DFT results

Q: What does DLPNO-CCSD(T)/CBS//B3LYP-D4 plus ωB97M-V/SMD solvation give for the formation of Si(OH)2(SiH3)2 and GeH4 from H2O and Si(OH)(GeH3)(SiH3)2 in aqueous solution (undissociated molecules at 1 mol/L in pure water, no explicit solvent) (remark: checked against only a few measurements)?
A: The change in Gibbs energy on reaction at 25 °C is -77.4 kJ mol⁻¹.

Task: estimate the ωB97M-V/C-PCM//B3LYP-D4 result for CH3COOH + Si(OH)(OSiH3)3 → Si(OH)(OSiH3)2(OC(O)(CH3)) + SiH3(OH) in water (undissociated molecules at 1 mol/L in pure water, no explicit solvent) (remark: checked against only a few measurements).
Answer: change in Gibbs energy on reaction at 25 °C 26.9 kJ mol⁻¹